Simulation summary

copper magnesium indium selenide (CuMg2InSe4) (I-42m) | DFT (r2SCAN) | calculated band gap: 1.11 eV
AcInSSe (I-4m2) | G0W0 with spin-orbit coupling | calculated band gap: 1.00 eV
Ni2Pd4CuAg (P4/mmm) | DFT (r2SCAN) | calculated band gap: 0.00 eV
ThScAu2InSn (P3m1) | hybrid DFT (HSE06) | calculated band gap: 0.00 eV
lanthanum vanadium oxide (LaV3O6) (P21/c) | hybrid DFT (HSE06) | calculated band gap: 2.70 eV
AgLiN2S2Zr2 (Pm) | hybrid DFT (HSE06) | calculated band gap: 2.10 eV
AsPSr3 (R3c) | hybrid DFT (HSE06) | calculated band gap: 1.58 eV
manganese gold germanide (MnAuGe) (Cmcm) | DFT (r2SCAN) | calculated band gap: 0.00 eV